Relaxed structures from a DFT study of Ni on Zr's site in ZrO2 (P21/c)

They can include metastable forms, forms that only their symmetry keeps from distorting, and reference structures, such as a clean host or a free molecule. Many lattices were held, and may come from another functional. Learned potentials proposed many of the starting structures, and made any amorphous part.

A supercell with the defect (1 Ni, 96 O and 47 Zr atoms, charge +2, net moment 4 μB), relaxed in HSE06:
144
Lattice="-4.2917 -10.4497 -5.2508 4.2917 -10.4497 5.2508 -11.1685 5.2249 5.2802" pbc="T T T"
Zr -3.358 -10.195 -3.717
O -4.942 -9.09 -2.791
O -4.509 -11.806 -2.469
O -4.496 -6.546 -2.486
O -7.75 -9.54 -1.867
O -2.58 -4.229 -1.858
O -2.62 -14.791 -1.827
O -2.61 -9.527 -1.833
Zr -6.056 -10.665 -1.517
Zr -6.078 -5.47 -1.51
Zr -3.807 -13.29 -1.074
Zr -8.971 -8.066 -1.086
Zr -3.811 -8.045 -1.093
O -2.11 -17.433 -0.83
O -7.248 -12.151 -0.793
O -2.097 -12.171 -0.785
O -12.397 -6.949 -0.774
O -7.266 -6.943 -0.773
O -2.117 -6.898 -0.766
O -5.372 -14.423 -0.1
O -0.208 -14.431 -0.12
O -10.539 -9.18 -0.1
O -5.363 -9.185 -0.133
O -0.229 -9.181 -0.118
O -10.536 -3.955 -0.099
O -5.38 -3.966 -0.133
O -0.253 -3.939 -0.13
O -4.92 -11.725 0.147
O -10.074 -6.497 0.147
O -4.94 -6.501 0.146
O -3.038 -13.968 0.806
O -8.192 -8.757 0.785
O -3.029 -8.735 0.796
O -13.39 -3.479 0.816
O -8.195 -3.519 0.803
O -3.047 -3.504 0.751
Zr -1.374 -18.067 1.1
Zr -6.491 -12.834 1.115
Zr -1.345 -12.845 1.099
Zr -11.632 -7.613 1.124
Zr -6.503 -7.619 1.125
Zr -1.341 -7.601 1.108
Zr -11.656 -2.384 1.116
Zr -6.501 -2.393 1.116
Zr -1.354 -2.462 1.198
Zr 0.906 -15.461 1.52
Zr -4.259 -15.446 1.548
Zr -9.398 -10.232 1.544
Zr -4.241 -10.225 1.533
Zr 0.87 -10.249 1.466
Zr -4.259 -5.013 1.535
Zr 0.917 -5.007 1.527
Zr -4.258 0.212 1.531
Zr -9.403 -5.002 1.551
O -2.547 -16.61 1.834
O -2.502 -11.334 1.842
O -7.685 -0.904 1.847
O -2.53 -0.92 1.782
O -7.693 -11.359 1.855
O -12.834 -6.111 1.867
O -7.699 -6.136 1.873
O -2.549 -6.124 1.85
O -5.806 -14.329 2.519
O -0.662 -14.326 2.513
O -10.969 -9.109 2.527
O -5.797 -9.105 2.509
O -0.546 -9.103 2.547
O -10.97 -3.874 2.528
O -5.809 -3.881 2.5
O -0.661 -3.895 2.529
O -5.812 1.337 2.523
O -5.351 -1.339 2.747
O -5.36 -17.017 2.757
O -10.512 -11.787 2.769
O -5.351 -11.789 2.77
O -0.157 -11.776 2.759
O -10.512 -6.569 2.774
O -5.361 -6.557 2.786
O -0.227 -6.546 2.758
O -10.522 -1.334 2.78
O -8.595 -14.751 3.406
O -3.477 -14.782 3.416
O -8.62 -9.533 3.424
O -3.46 -9.537 3.421
O 1.873 -9.538 3.413
O -3.465 -4.295 3.392
O -8.626 0.881 3.439
O -8.645 -4.323 3.455
Zr -6.917 -15.899 3.747
Zr -12.065 -10.674 3.742
Zr -6.931 -10.686 3.746
Zr -1.777 -10.672 3.741
Zr -12.077 -5.444 3.743
Zr -1.8 -5.439 3.742
Zr -6.917 -0.224 3.741
Zr -6.932 -5.443 3.759
Zr -12.077 -0.211 3.759
Zr -9.843 -13.341 4.148
Zr 0.404 -13.314 4.133
Zr -9.804 2.382 4.145
Zr -4.681 -13.287 4.167
Zr -9.818 -8.066 4.172
Zr -4.684 -8.063 4.168
Zr 0.409 -7.969 4.206
Zr -9.836 -2.82 4.174
Zr -4.677 -2.827 4.152
O -8.135 -12.163 4.487
O -2.953 -12.17 4.468
O 2.315 -12.038 4.46
O -8.138 -6.91 4.531
O -2.976 -6.929 4.492
O -8.124 -1.726 4.474
O -11.301 -14.735 5.001
O -6.247 -9.182 5.146
O -1.103 -9.187 5.146
O -6.232 -3.952 5.12
O -10.978 -11.784 5.404
O -5.791 -11.728 5.397
O -0.606 -11.733 5.364
O -10.937 -6.495 5.402
O -5.795 -6.508 5.443
O -0.625 -6.521 5.381
O -10.944 -1.265 5.409
O -5.782 -1.265 5.378
O -10.757 3.779 5.603
O 1.251 -8.777 5.979
O -3.893 -3.524 6.025
O -9.063 -8.724 6.072
O -3.914 -8.749 6.058
O -9.08 -3.505 6.135
O -9.099 1.751 6.07
Zr -7.348 -7.624 6.396
Zr -2.229 -7.626 6.385
Zr -7.342 -2.372 6.359
Zr -5.105 -10.244 6.787
Zr -5.098 -4.984 6.788
O -8.562 -11.335 7.127
O -3.422 -6.151 7.123
O -8.543 -0.871 7.093
O -8.515 -6.075 7.16
O -6.646 -3.837 7.708
O -6.642 -9.083 7.771
O -6.309 -6.479 8.155
Ni -7.756 -5.298 8.661
